1. polar orthorhombic (Pca21) ZrO2 with Ce on 6.25% of the cation sites, (001) film at +2% biaxial strain, one quasi-random Zr30Ce2O64 cell, single domain, axis 1 the long one and 3 along the polarization as counted from fluorite: r²SCAN+rVV10 (remark: not checked against measurements) piezoelectric stress constant e33 -2.37 C m⁻², piezoelectric stress constant e31 -2.97 C m⁻², piezoelectric stress constant e32 -2.23 C m⁻², piezoelectric stress constant e15 -0.51 C m⁻², piezoelectric stress constant e24 0.57 C m⁻²
2. polar orthorhombic (Pca21) ZrO2 with La on 3.12% of the cation sites and Nb on 3.12% of the cation sites, stress-free, one quasi-random Zr30LaNbO64 cell, single domain, axis 1 the long one and 3 along the polarization as counted from fluorite: r²SCAN+rVV10 (remark: not checked against measurements) piezoelectric stress constant e33 -1.83 C m⁻², piezoelectric stress constant e31 -2.00 C m⁻², piezoelectric stress constant e32 -1.96 C m⁻², piezoelectric stress constant e15 -0.27 C m⁻², piezoelectric stress constant e24 0.78 C m⁻²
3. wurtzite Al0.75Sc0.25N doped with 8.33% Y on the cation sites, (0001) film at -1% biaxial strain, one quasi-random Al32Sc12Y4N48 cell, single domain: r²SCAN+rVV10 (remark: not checked against measurements) piezoelectric stress constant e33 2.12 C m⁻², piezoelectric stress constant e31 -0.76 C m⁻², piezoelectric stress constant e15 -0.39 C m⁻², clamped-film piezoelectric coefficient e31,f -1.89 C m⁻²
4. polar Pca2₁ Hf0.5Zr0.5O2 with anion-site N at 9.38% and charge-compensating O vacancies at 4.69% of the O sites, stress-free, one quasi-random Hf16Zr16O55N6 cell, single domain, axis 1 the long one and 3 along the polarization as counted from fluorite: HSE06 (remark: not checked against measurements; the polar phase is strongly distorted; a more distorted form of the stress-free polar phase is lower) piezoelectric stress constant e33 -0.65 C m⁻², piezoelectric stress constant e31 -0.58 C m⁻², piezoelectric stress constant e32 -0.89 C m⁻², piezoelectric stress constant e15 -0.03 C m⁻², piezoelectric stress constant e24 0.54 C m⁻²
5. Pca2₁ ZrO2 with 6.25% Al on cation sites, compensated by vacancies on 1.56% of O sites, (111) film at +2% biaxial strain, one quasi-random Zr30Al2O63 cell, single domain, axis 1 the long one and 3 along the polarization as counted from fluorite: PBEsol (remark: not checked against measurements; functionals disagree widely) piezoelectric stress constant e33 -1.92 C m⁻²
6. ZrO2:Ce (Pca2₁, Ce on 9.38% of cation sites), stress-free, one quasi-random Zr29Ce3O64 cell, single domain, axis 1 the long one and 3 along the polarization as counted from fluorite: r2SCAN (remark: not checked against measurements) piezoelectric stress constant e33 -1.60 C m⁻², piezoelectric stress constant e31 -1.84 C m⁻², piezoelectric stress constant e32 -1.83 C m⁻², piezoelectric stress constant e15 -0.25 C m⁻², piezoelectric stress constant e24 0.74 C m⁻²
7. wurtzite AlN alloyed with Ca and Zr at 16.7% and 16.7% of the cation sites, respectively, (0001) film at +1% biaxial strain, one quasi-random Al32Ca8Zr8N48 cell, single domain: LDA (remark: not checked against measurements) piezoelectric stress constant e33 2.34 C m⁻², piezoelectric stress constant e31 -0.71 C m⁻², piezoelectric stress constant e15 -0.28 C m⁻², clamped-film piezoelectric coefficient e31,f -2.19 C m⁻²
8. wurtzite GaN with Zn on 16.7% of the cation sites and Hf on 16.7% of the cation sites, (0001) film at +2% biaxial strain, one quasi-random Ga32Zn8Hf8N48 cell, single domain: r²SCAN+rVV10 (remark: not checked against measurements) piezoelectric stress constant e33 2.24 C m⁻², piezoelectric stress constant e31 -0.34 C m⁻², piezoelectric stress constant e15 -0.17 C m⁻², clamped-film piezoelectric coefficient e31,f -1.37 C m⁻²
9. ZrO2:Sr (Pca2₁, Sr on 6.25% of cation sites, 3.12% of O sites vacant for charge balance), dopants filling adjacent (010) cation planes in turn, stress-free, Zr30Sr2O62 cell, single domain, axis 1 the long one and 3 along the polarization as counted from fluorite: r²SCAN+rVV10 (remark: not checked against measurements) piezoelectric stress constant e33 -1.18 C m⁻², piezoelectric stress constant e31 -1.39 C m⁻², piezoelectric stress constant e32 -1.57 C m⁻², piezoelectric stress constant e15 -0.40 C m⁻², piezoelectric stress constant e24 0.55 C m⁻²
10. wurtzite Ga0.75Sc0.25N doped with 2.08% La on the cation sites, stress-free, one quasi-random Ga35Sc12LaN48 cell, single domain: r2SCAN (remark: not checked against measurements) piezoelectric stress constant e33 1.49 C m⁻², piezoelectric stress constant e31 -0.49 C m⁻², piezoelectric stress constant e15 -0.29 C m⁻², clamped-film piezoelectric coefficient e31,f -1.14 C m⁻²
11. polar orthorhombic (Pca21) Hf0.5Zr0.5O2 with Ge on 6.25% of the cation sites, (001) film at -1% biaxial strain, one quasi-random Hf15Zr15Ge2O64 cell, single domain, axis 1 the long one and 3 along the polarization as counted from fluorite: r²SCAN+rVV10 (remark: not checked against measurements) piezoelectric stress constant e33 -1.47 C m⁻², piezoelectric stress constant e31 -1.95 C m⁻², piezoelectric stress constant e32 -1.86 C m⁻², piezoelectric stress constant e15 -0.30 C m⁻², piezoelectric stress constant e24 0.81 C m⁻²
12. ZrO2 (polar orthorhombic, No. 29) doped with Y and Ta on 6.25% and 6.25% of the cation sites respectively, (001) film at -2% biaxial strain, one quasi-random Zr28Y2Ta2O64 cell, single domain, axis 1 the long one and 3 along the polarization as counted from fluorite: r²SCAN+rVV10 (remark: not checked against measurements) piezoelectric stress constant e33 -1.03 C m⁻², piezoelectric stress constant e31 -0.89 C m⁻², piezoelectric stress constant e32 -1.91 C m⁻², piezoelectric stress constant e15 -0.04 C m⁻², piezoelectric stress constant e24 0.89 C m⁻²